According to rev-vdW-DF2, the reaction Rh(EtCp)(CO)* → Rh(CO)* + (EtCp)* on Rh(111) (remark: this method puts whole depositions too far uphill) has a reaction energy for separately adsorbed reactants and products of -0.03 eV. At the optB88-vdW//rev-vdW-DF2 level, the reaction HI* → H* + I* on Al-terminated θ-CuAl2(001) precovered with 13.7 O per nm² (1.46 nm² cell) (remark: not checked against measurements; the surface itself rearranges; the layer rearranges into a lower form than its reference; an adsorbed state may be short-lived; the layer has a lower arrangement that the search missed; may include a further rebuilding of the surface) shows a reaction energy for separately adsorbed reactants and products of -2.78 eV. At the RPBE//r2SCAN+rVV10 level, the reaction HfCl3* → HfCl2* + Cl* (further dissociation; following HfCl4 → HfCl3* + Cl*; the grafted Hf is bonded to two Ge of the surface) on Ge(100)-p(2×2) with tilted dimers and no adsorbates (1.28 nm² simulation cell) (remark: not checked against measurements; other bonds change too) shows a ΔE_rxn of 0.32 eV. According to RPBE//rev-vdW-DF2, the reaction W((CH3)3CN)2(N(CH3)2)2* → W((CH3)3CN)2(N(CH3)2)* + N(CH3)2* on Si-terminated tetragonal WSi2(112) (remark: this method puts whole depositions too far uphill) has a reaction energy for separately adsorbed reactants and products of -1.41 eV. At the optB88-vdW//r2SCAN+rVV10 level, the reaction O-H* + Hf(NMe2)4 → O-Hf(NMe2)3* + HNMe2 (Hf(NMe2)4 = tetrakis(dimethylamido)hafnium) at a full inhibitor layer of aniline (bound by aniline + OH* → C6H6N* + H2O; 2.7 per nm²) on amorphous MoO3 with 4.1 OH per nm² (a model of molybdenum's native oxide) (1.46 nm² cell) (remark: not checked against measurements; a structure isn't fully relaxed; one patch of a glass that a learned potential made) shows an E(separated products) − E(separated reactants) of -2.12 eV. According to optB88-vdW//rev-vdW-DF2, splitting of CHCHCH* into C₂H₂* + CH* on the mixed aluminum/iridium-terminated IrAl(110) surface (remark: not checked against measurements) has a reaction energy for separately adsorbed reactants and products of 0.35 eV. At the RPBE//rev-vdW-DF2 level, the reaction of adsorbed EtCp with adsorbed O to form cyclo[C(CHCH₃)CHCHCHCH]* and OH* on the Co(0001) surface (remark: not checked against measurements) shows a reaction energy for separately adsorbed reactants and products of 0.39 eV. At the HSE06-D3(BJ)//r2SCAN+rVV10 level, the reaction O-[C6H11]* + HfCl4 → O-HfCl3* + [C6H11]Cl at a full inhibitor layer of 3-hexyne (bound by hexyne + H* → C6H11*; 2.5 per nm²) on amorphous HfO₂ surface with an OH density of 6.7 nm⁻² (1.19 nm² periodic slab model) (remark: not checked against measurements; one patch of a glass that a learned potential made; the separated products may be too high) shows an E(separated products) − E(separated reactants) of -0.57 eV. At the optB88-vdW//rev-vdW-DF2 level, BN* → B* + N* on Ru(0001) (remark: not checked against measurements) shows a reaction energy for separately adsorbed reactants and products of -0.34 eV. At the rev-vdW-DF2//r2SCAN+rVV10 level, the reaction O-H* + RuCpEt(CO)2 → O-Ru(C5H5)(CO)2* + C2H6 (RuCpEt(CO)2 = dicarbonyl(cyclopentadienyl)(ethyl)ruthenium) on amorphous WO3 with 4.1 OH per nm² (a model of tungsten's native oxide) (1.46 nm² cell) (remark: not checked against measurements; one patch of a glass that a learned potential made) shows a final-state energy with products adsorbed, relative to reactants at infinite separation of -1.65 eV, an E(separated products) − E(separated reactants) of -1.39 eV and a desorption energy of the gaseous by-product of 0.26 eV. According to optB88-vdW//rev-vdW-DF2, the reaction CH2CHCH* → CHCHCH* + H* on Cu(111) (remark: not checked against measurements) has a reaction energy for separately adsorbed reactants and products of 0.48 eV. According to optB88-vdW//rev-vdW-DF2, the reaction Ru(chd)* → Ru* + chd* on Al-terminated RuAl(100) (chd: 1,3-cyclohexadiene) (remark: this method puts whole depositions too far uphill) has a reaction energy for separately adsorbed reactants and products of 0.73 eV.